Calculated properties

We ran PBE on Nb6Ti2Zr (No. 139) and found that its density is 7.44 g/cm³, its cohesive energy is 6.47 eV/atom and its states at Fermi level is 1.81 per eV per atom. We ran r²SCAN on Sc2BC2 (I4/mmm) and found that its density is 3.50 g/cm³, its energy above competing phases is -21 meV/atom, its cohesive energy is 6.60 eV/atom and its states at Fermi level is 0.35 per eV per atom. When barium iodide (No. 64) is calculated with PBE, the net moment is 0.00 μB per atom. We ran r²SCAN on lithium thiogallate (No. 122) and found that its hole mass in the heaviest direction is 1.10 mₑ, its density-of-states mass of the holes is 0.97 mₑ, its holes' distance to the next band at their edge is 0.17 eV and its holes' least distance to the next band, among the states near their edge is 0.10 eV. When a K vacancy in CdKAs (No. 129) is calculated with the study of a defect (r²SCAN+rVV10, against HSE06's band edges), the defect's formation energy in mid-gap, under the growth that favours it is 0.33 eV. When AuPd8 (No. 139) is calculated with PBE, the energy of formation is -0.02 eV per atom. When FeLi2O3 (No. 70) is calculated with r²SCAN+U, the largest atomic moment is 3.28 μB, the magnetisation is 0.00 T and the lead of parallel spins over the best other order is -60 meV per magnetic atom. We ran PBE on Ga3MnAs4 (No. 121) and found that its computed band gap is 0.00 eV. We ran r²SCAN on D03 YMg3 (Fm-3m) and found that its energy of formation is -0.10 eV per atom. We ran r²SCAN+U on Mo2MgO4 (No. 227) and found that its largest atomic moment is 1.75 μB, its magnetisation is 0.00 T and its lead of parallel spins over the best other order is -217 meV per magnetic atom. We ran r²SCAN+U on NaFe3Ge2O8 (Pmna) and found that its computed band gap is 0.69 eV. When AgKS (No. 139) is calculated with PBE, the density is 2.84 g/cm³, the energy above competing phases is 18 meV/atom and the cohesive energy is 2.86 eV/atom.